* SnGeSi (space group C2/m): PBEsol smallest separation between two non-hydrogen atoms 2.350 Å